Crystal, System, Theory, Remark, Result
"bare, unpassivated (0001) surface of the α polymorph of Al2O3", "Cl atom (in BCl2; bonded to B) of the adsorbed product of the step BCl3 → BCl2* + Cl*, adsorbed at a surface density of 0.73 × 10¹⁴ per cm²", r²SCAN ΔSCF on r²SCAN+rVV10 geometries, not checked against measurements; the product may have lower forms, chemical shift ΔE_b of the chlorine 2p3/2 binding energy relative to chlorine bonded to boron in BCl3 vapour -0.08 eV; initial-state component of the Cl 2p3/2 binding energy shift with respect to Cl bound to B in gaseous BCl3 1.01 eV; final-state contribution to the Cl 2p3/2 core-level shift relative to Cl bonded to B in gas-phase BCl3 -1.09 eV
clean β-Ga2O3(010) slab, "Cl atom (in BCl2; bonded to B) of reacted BCl3 (split into BCl2 (on Ga and O) and Cl (on Ga)), adsorbed at a surface density of 0.73 × 10¹⁴ per cm²", r²SCAN ΔSCF on r²SCAN+rVV10 geometries, "not checked against measurements; the surface is metastable, as it has a lower form; other products may be lower", chemical shift ΔE_b of the chlorine 2p3/2 binding energy relative to chlorine bonded to boron in BCl3 vapour -1.59 eV; initial-state component of the Cl 2p3/2 binding energy shift with respect to Cl bound to B in gaseous BCl3 -0.33 eV; final-state contribution to the Cl 2p3/2 core-level shift relative to Cl bonded to B in gas-phase BCl3 -1.26 eV
(111) surface of TiN with a full oxygen overlayer where the next nitrogen layer would lie and hydrogen on every third oxygen atom, "Cl atom (in Cl5Si2; bonded to Si; one of 5 alike) of the adsorbed product of the step O-H* + Si2Cl6 → O-Si(SiCl3)Cl2* + HCl (SiCl3 = trichlorosilyl), adsorbed at a surface density of 1.08 × 10¹⁴ per cm²", r²SCAN ΔSCF on r²SCAN+rVV10 geometries, "not checked against measurements; an idealized termination; the product may have lower forms; the hole is probably overscreened in this small cell; a charge-transfer final state, so the main line may lie higher", Cl 2p3/2 binding energy shift relative to Cl bonded to Si in gas-phase Si2Cl6 (work function of the adsorbate-free surface added) -2.35 eV; electronic relaxation part of the work-function-corrected chlorine 2p3/2 XPS shift vs. Cl attached to Si in Si2Cl6 vapour (Φ of the adsorbate-free surface added) -1.20 eV
"bare Si(111), with adatoms and rest atoms (2×2)", "Cl atom (in CH3AlCl; bonded to Al, and to Si of the surface) of reacted AlMe2Cl (split into CH3AlCl (on Si) and CH3 (on Si)), coverage 0.65 per nm²", HSE06 ΔSCF on r²SCAN+rVV10 geometries, not checked against measurements; the real surface's full reconstruction is left out; other products may be lower, core-level Cl 2p3/2 binding-energy shift relative to Cl bonded to Al in gaseous AlMe2Cl -0.70 eV
clean Ti(0001), "Cl atom (in Cl2Hf; bonded to Hf, and to 2 Ti of the surface; one of 2 alike) of reacted HfCl4 (split into Cl2Hf (on Ti) and 2 × Cl (on Ti)), adsorbed at a surface density of 0.84 × 10¹⁴ per cm²", PBEsol ΔSCF on r²SCAN+rVV10 geometries, not checked against measurements; other products may be lower, Cl 2p3/2 binding energy shift relative to Cl bonded to Hf in gas-phase HfCl4 (work function of the adsorbate-free surface added) -1.87 eV
clean Pt(111), "Cl atom (in AlCl2; bonded to Al) of the adsorbed product of the step AlCl3 → AlCl2* + Cl*, adsorbed at a surface density of 0.94 × 10¹⁴ per cm²", r²SCAN ΔSCF on r²SCAN+rVV10 geometries, not checked against measurements; the program warned about the relaxation's electronic state; the product may have lower forms, "Cl 2p3/2 binding energy shift relative to Cl bonded to Al in gas-phase AlCl3 (work function of the adsorbate-free surface added) -2.47 eV; Cl 2p3/2 BE shift, initial-state part (adsorbate-free surface WF added, reference: Cl bonded to Al in gas-phase AlCl3) -0.37 eV; electronic relaxation part of the work-function-corrected chlorine 2p3/2 XPS shift vs. Cl attached to Al in AlCl3 vapour (Φ of the adsorbate-free surface added) -2.10 eV"
bare GaN (10-10) substrate, "Cl atom (in AlCl2; bonded to Al) of reacted AlCl3 (split into AlCl2 (on Ga and N) and Cl (on Ga)), adsorbed at a surface density of 1.01 × 10¹⁴ per cm²", r²SCAN ΔSCF on r²SCAN+rVV10 geometries, not checked against measurements; other products may be lower, chemical shift ΔE_b of the chlorine 2p3/2 binding energy relative to chlorine bonded to aluminum in AlCl3 vapour -2.01 eV; initial-state component of the Cl 2p3/2 binding energy shift with respect to Cl bound to Al in gaseous AlCl3 -0.34 eV; final-state contribution to the Cl 2p3/2 core-level shift relative to Cl bonded to Al in gas-phase AlCl3 -1.67 eV
clean Rh(111), "Cl atom (bonded to 3 Rh of the surface) of the adsorbed product of the step SiCl4 → SiCl3* + Cl*, adsorbed at a surface density of 1.01 × 10¹⁴ per cm²", RPBE ΔSCF on r²SCAN+rVV10 geometries, not checked against measurements; the product may have lower forms, Cl 2p3/2 binding energy shift relative to Cl bonded to Si in gas-phase SiCl4 (work function of the adsorbate-free surface added) -3.00 eV